With HSE06 on r2SCAN geometries, we obtain for an O atom (bonded to 3 Ga; 2.35 Å from the defect) at interstitial H (charge -1; as H on metal; nearest metals Ga at 1.5 Å, Ga at 2.5 Å, Zn at 2.8 Å, Ga at 3.3 Å and Ga at 3.4 Å) in amorphous InGaZnO4 of low density (5.53 g/cm³) (remark: such values missed their lab check; a learned potential made the glass; usually not the lowest form at this charge; includes a lasting rearrangement of the glass) a ¹⁷O QCC (C_Q) of 6.49 MHz.